Simulation summary

Crystal & Space group & System & Theory & Remark & Classical (010) in-plane migration barrier (no ZPE) [eV] & Diffusion barrier in the (010) plane with r2SCAN zero-point correction [eV] \\
\hline
titanium disilicide (TiSi$_{2}$) & Cmcm & interstitial carbon (C$_\text{i}$) diffusion & RPBE on rescaled r2SCAN geometries & not checked against measurements & 1.62 & 1.58 \\